First-principles data

Crystal & System & Method & C$_Q$(⁶⁹Ga) [MHz] & Integrated spin magnetization in the atom's Voronoi volume [electrons] \\
\hline
GaN & Ca$_{\mathrm{Ga}}$-V$_{\mathrm{N}}$, charge +1, spin 1/2, about Cs symmetry, nucleus: Ga with 4 N at 1.93 to 1.99 Å, 3.04 Å from the atom with the most spin, mean of 2 alike & DD-PBE0 on HSE06 geometries & 13.1 & 0.004 \\